According to r2SCAN+U, VO (space group #194) has an energy of the lowest non-ferromagnetic order relative to the ferromagnetic state of -508 meV per magnetic atom.
At the r2SCAN+rVV10 level, ZnCo₂ (space group #164) shows an energy of the lowest non-ferromagnetic order relative to the ferromagnetic state of -10 meV per magnetic atom.
At the DFT-r2SCAN level, ZnMn₂As₂ (space group #137) shows an energy of the lowest non-ferromagnetic order relative to the ferromagnetic state of -425 meV per magnetic atom.
At the DFT-r2SCAN level, CaMn3O4 (space group Pmn21) shows an energy of the lowest non-ferromagnetic order relative to the ferromagnetic state of -159 meV per magnetic atom.